Simulation summary

Task: estimate the r2SCAN on r2SCAN+rVV10 geometries result for a surface Ru atom (bonded to H, 6 Al and 4 Ru; 0.1 Å above the adsorbate-free surface's top heavy atom; one of 2 alike) beside reacted SiH3(NiPr2) (split into C6H15NSi (on Al and Ru) and 2 × H (on Ru)) on pristine RuAl (110) facet (1.00 nm⁻² coverage) (remark: other products may be lower).
Answer: Bader charge of Ru (ground state) -1.74 e and Bader charge of Ru (with the core hole, counting its charge) -1.56 e

Task: estimate the r2SCAN on r2SCAN+rVV10 geometries result for a surface Ru atom (bonded to O and 9 Ru, and to Ru of the adsorbate; 1.1 Å below the adsorbate-free surface's top heavy atom) beside the adsorbed product of the step RuCp2 → Ru(C5H5)* + C5H5* on Ru(0001) with one hcp-bound O atom per four top-layer Ru atoms (2×2 periodicity) (0.99 nm⁻² coverage) (remark: the product may have lower forms).
Answer: Bader charge of Ru (ground state) 0.19 e and Bader charge of Ru (with the core hole, counting its charge) -0.13 e